Computed values

cubic MgTc (Pm-3m, #221)
functional: r2SCAN+rVV10
net spin moment: 1.1 Bohr magnetons per atom